According to TASK, V_O with 2 added F near the a-HfO2/a-InGa3Zn2O8 interface (1.0 Å into the a-HfO2 from interface 1) (remark: one site in one model; shallow levels aren't counted) has a stable charge across the gap of amorphous InGa3Zn2O8 of 0.00 e.
According to HSE06 hybrid DFT, an O vacancy with added Cl near the interface of amorphous Al2O3 on amorphous InGa3Zn2O8 (0.7 Å into the amorphous Al2O3 from interface 1) (remark: one site in one model; shallow levels aren't counted) has a stable charge across the gap of amorphous InGa3Zn2O8 of 1 e.